HSE06 on r2SCAN+rVV10 geometries gives antipolar o-Hf$_{0.5}$Zr$_{0.5}$O$_2$ (Pbca) (ε$_{xx}$ = ε$_{yy}$ = +2% referred to the polar phase's (001) plane, this phase's own lowest-energy orientation, one SQS realization, Hf$_{16}$Zr$_{16}$O$_{64}$) (remark: not checked against measurements) a theoretical electronic band gap of 5.57 eV. rev-vdW-DF2 on r2SCAN+rVV10 geometries gives the reaction Nb-O + H2O → Nb-OH + H-O of one molecule with one Nb-O bond in amorphous Nb2O5 (at the bond with the lowest transition state found) (remark: barely checked against measurements; a learned potential made the glass; probably about 0.2 eV too low, to judge by coupled cluster on molecules; the search is unsure in glasses with a metal; the molecule may have easier ways to react; the attacked bond doesn't fully break) an E$_{TS}$ − E(lowest state of the molecule beside the bond) of 0.67 eV. HISS gives Na on the Ga site (NaGa) in α-gallium mononitride (spin-polarized, total moment 1 μB at charge state -1 and 0 μB at charge state -2) (remark: from an extrapolated curve; such barriers missed their lab check, and real ones can be far lower) a classical hole capture barrier at charge -2 from the configuration coordinate diagram of 0.41 eV. r²SCAN predicts that C on the O site (CO) in alpha-aluminium oxide (R-3c) (charge -2, C1 symmetry, local vibrational mode: the 2nd highest of 2) (remark: its lab check passed, but had no case like this; may lie within the host's longitudinal optical band) has a harmonic wavenumber ν̃ of 916 cm^-1 and a harmonic LVM frequency (defect carbon as ¹³C instead of ¹²C) of 894 cm^-1. harmonic transition-state theory on rev-vdW-DF2 predicts that Al(CH$_3$)F_ads → Al(CH$_3$)_ads + F_ads on aluminum-terminated Al$_3$Ta(110) (remark: this method missed its lab check on barriers) has a base-10 logarithm of the forward reaction rate constant in s⁻¹ at 200 °C of 6.5, a base-10 logarithm of the forward reaction rate constant in s⁻¹ at 300 °C of 7.8, a base-10 logarithm of the forward reaction rate constant in s⁻¹ at 400 °C of 8.8 and a 300 °C reverse rate constant per site at unit coverages, log10(k/s⁻¹) of 13.1. HSE06 on r2SCAN+rVV10 geometries predicts that a free-standing Hf$_{0.5}$Zr$_{0.5}$O$_2$ slab (parent phase: polar orthorhombic Pca21, orientation: (010), cation layers: 6) (c-axis polarization, alternating hafnium and zirconium planes, HCl uptake of 1 per 27 Å² per side) (remark: not checked against measurements; sensitive to the arrangement of H; the k-mesh can miss a band edge) has an E$_{vac}$ − E$_{CBM}$(bulk) averaged over both faces of 3.33 eV. ωB97M-V//ωB97X-D3(BJ) gives the gas-phase addition pathway from MoO$_2$Br$_2$ + H$_2$ to Mo(OH)$_2$Br$_2$ (remark: not checked against measurements) a ΔH‡ (298 K, singlet path, vs. separated reactants) of 213.5 kJ/mol. transition-state theory on HSE06-D3(BJ)//r2SCAN+rVV10 predicts that AlCl3 adsorbed on a full inhibitor layer of (dimethylamino)trimethylsilane (bound by SiMe3(NMe2) + H* → SiC3H9* + C2H7N; 2.8 per nm²) on amorphous SiO2 with 4.1 OH per nm² (1.45 nm² cell, gas at 10 Pa) (remark: not checked against measurements; one patch of a glass that a learned potential made; the slab has a lower form; with estimated vibrations) has a log10 θ$_{eq}$ of the intact molecule at 250 °C, neglecting reactions of -4.3. HSE06 on r2SCAN geometries gives an O atom (bonded to 2 In and 1 Ga; 3.06 Å from the defect) at an O vacancy holding two H (charge 0; as two H on metals; the missing O was bonded to 4 In; nearest metals In at 1.9 Å, In at 2.2 Å, In at 2.4 Å, In at 2.4 Å and Ga at 3.4 Å) in amorphous InGaZnO_x (In/Ga/Zn molar ratio 3/1/2) (remark: such values missed their lab check; a learned potential made the glass) a ¹⁷O quadrupolar coupling constant C_Q of 4.21 MHz. r2SCAN molecular dynamics gives the recoil ejection of H from the surface of β-Si3N4(0001) with 6.0 F and 6.0 NH per nm² (H atom 0.45 Å below the topmost atom, with 1 H-N bond to the surface, 5.455 eV recoil along the outward surface normal, 1.50 nm² cell, 0 K, single trajectory) a restoring force on H at 1.8 fs of 5.39 eV/Å, a restoring force on H at 4.46 fs of 2.83 eV/Å, a restoring force on H at 10.15 fs of 0.33 eV/Å, a restoring force on H at 16.85 fs of -0.01 eV/Å, a restoring force on H at 24.91 fs of 0.01 eV/Å and a restoring force on H at 33.11 fs of 0.01 eV/Å. rev-vdW-DF2 gives the reaction MoO(NH2)(OH)* → MoO(NH2)* + OH* on Mo/N-terminated β-Mo2N(001) a r(Mo···O) of the scissile bond in the transition structure of 3.06 angstrom, a modulus of the imaginary harmonic frequency of the transition structure on a rigid slab of 111 cm^-1, a net adsorbate charge at the transition state from Bader analysis of -1.14 e and a change in forward activation energy on including zero-point energy of -0.04 eV. ωB97M-V//ωB97X-D3(BJ) predicts that the gas-phase dissociation CF3OCHF2⁺ → CHF2OCF2 + F⁺ (parent molecule: difluoromethyl trifluoromethyl ether) (remark: not checked against measurements; the ion is at best metastable) has an E$_{diss}$ at 0 K of 10.34 eV. scalar-relativistic CCSD(T) gives the fluorine–vanadium neutral-atom pair in isolation (lowest-energy electronic solution found, head-on encounter, energy as E$_{CM}$) (remark: not checked against measurements) an apsis of the collision at 1 eV of 1.299 angstrom, an apsis of the collision at 3 eV of 1.254 angstrom, an apsis of the collision at 10 eV of 1.147 angstrom, an apsis of the collision at 30 eV of 0.981 angstrom, an apsis of the collision at 100 eV of 0.754 angstrom and an apsis of the collision at 300 eV of 0.568 angstrom. rev-vdW-DF2 gives the reaction CH3CHCHCH* → CH3CCHCH* + H* on Si-terminated PtSi(011) (axes b < a < c) (remark: this method missed its lab check; the barrier may be too low, as DFT didn't follow the whole path) an activation energy from the adsorbed reactant of 1.31 eV. HSE06 on r2SCAN+rVV10 geometries gives polar orthorhombic HfO$_2$ with Ti substituting for 18.8% of the cations (stress-free, single Hf$_{26}$Ti$_6$O$_{64}$ special quasirandom structure, collective polarization reversal through the Pbcm intermediate with oxygen crossing the cation planes) a theoretical electronic band gap (at the transition state) of 4.46 eV. CCSD(T)//ωB97X-D3(BJ) gives the dipolar dissociation (DD) channel e⁻ + GaCl(OH)$_2$ → [OH]⁻ + [GaCl(OH)]⁺ + e⁻ (gas phase) (remark: not checked against measurements) a minimum energy thermochemically required for the reaction at 0 K of 10.58 eV. r2SCAN+rVV10//rev-vdW-DF2 predicts that the splitting of SiBrN(CH$_3$)$_2$* into N(CH$_3$)$_2$* and SiBr* on the tetragonal MoSi$_2$(112) surface with silicon as the outermost layer (remark: not checked against measurements; the surface itself rearranges) has a reaction energy with each species adsorbed separately of 0.05 eV. LAK predicts that CoVB$_3$ (Cmcm) (structure optimized with r2SCAN, axes chosen so that b > a > c) has a ballistic-limit conductance per cross-sectional area, current crossing the (111) plane of 0.616 ×10¹⁵ S/m². PBEsol + Boltzmann transport with a constant mean free path gives ScCo2Si2 (I4/mmm) (r2SCAN structure) (remark: the same calculation in r2SCAN missed its lab check) an apparent carrier concentration from the magnitude of the mean Hall coefficient at 295 K of 3.18 ×10²² cm⁻³ and a Hall mobility per nanometre of carrier mean free path (T = 295 K) of 1.42 cm² V⁻¹ s⁻¹. LDA predicts that HfO$_2$ in the polar orthorhombic Pca2_1 structure with Gd replacing 6.25% and Sc replacing 6.25% of the cations, charge-balanced by vacancies on 3.12% of the O sites (zero external stress, single Hf$_{28}$Gd$_2$Sc$_2$O$_{62}$ SQS cell, concerted ferroelectric switching via tetragonal geometry) (remark: not checked against measurements) has a polarization switching barrier of 39.0 meV per formula unit, an energy offset of the reversed-polarization state from the starting state, without dopant migration of 20.9 meV per formula unit and a P$_s$ = ΔP/2 along the c axis of 46.8 μC cm⁻². r2SCAN+rVV10 gives Y-doped monoclinic Hf$_{0.5}$Zr$_{0.5}$O$_2$ (P21/c) with Y on 6.25% of cation sites and charge-compensating vacancies on 1.56% of O sites (ε$_{xx}$ = ε$_{yy}$ = 0% referred to the polar phase's (111) plane, this phase's own lowest-energy orientation, one SQS realization, Hf$_{15}$Zr$_{15}$Y$_2$O$_{63}$) (remark: not checked against measurements; the monoclinic phase is strongly distorted) a smallest of the three pseudocubic lattice parameters of 5.100 angstrom, a b$_{pc}$ (a$_{pc}$ ≤ b$_{pc}$ ≤ c$_{pc}$) of 5.183 angstrom and a longest pseudocubic lattice parameter of 5.368 angstrom. harmonic transition-state theory on RPBE//rev-vdW-DF2 gives *AlCl2F → *AlCl2 + *F on the Al/Ir-terminated IrAl(110) facet (remark: the saddle is mainly another motion than the bond's breaking) a base-10 logarithm of the forward reaction rate constant in s⁻¹ at 200 °C of 2.4, a base-10 logarithm of the forward reaction rate constant in s⁻¹ at 300 °C of 4.3, a base-10 logarithm of the forward reaction rate constant in s⁻¹ at 400 °C of 5.6, a 300 °C reverse rate constant per site at unit coverages, log10(k/s⁻¹) of 8.4 and a log10 of the reactive sticking coefficient at 300 °C of -2.1. binary-encounter-Bethe (BEB) theory on Hartree-Fock orbitals with an ωB97M-V threshold gives gaseous CHBr3 (name: tribromomethane) (remark: not checked against measurements) a maximum total electron ionization cross section σ$_{max}$ of 13.6 Å² and an incident electron energy at maximum ionization cross section of 65 eV. HSE06 ΔSCF predicts that an O atom (bonded to 1 Si at 1.65 Å and 2 Hf at 2.07 to 2.27 Å; 0.1 Å into the amorphous SiO2 from the interface) in a stack of a-Hf$_{0.5}$Zr$_{0.5}$O$_2$/a-SiO$_2$ stack (remark: atoms' shifts narrowly missed their lab check; one small model of the interface; includes this model's interface dipole) has an O 1s binding energy shift relative to the average inside the amorphous Hf$_{0.5}$Zr$_{0.5}$O$_2$ of 1.03 eV.